Computed values

InGa5Sb6 (P3m1) | DFT (PBEsol) (remark: without LO-TO splitting) | ω$_{max}$(Γ): 216 1/cm